Task: estimate the RPBE result for the (101) facet of TaFeGe [#62].
Answer: ΔE_H (RPBE) -0.86 eV

Task: estimate the RPBE result for Zr₃N₂ [#167].
Answer: ΔE_H (RPBE) -0.95 eV, ΔE_OH* (RPBE) -2.067 eV and RPBE adsorption energy of H relative to that of OH 1.11 eV

Task: estimate the RPBE result for the (101) facet of TbNiGe [#62].
Answer: ΔE_H (RPBE) -0.671 eV, ΔE_CO* (RPBE) -1.67 eV and RPBE adsorption energy of H relative to that of CO 1.00 eV

Q: What does RPBE give for pentacopper silicide [#155] (slab: large)?
A: The ΔE_H (RPBE) is -0.166 eV.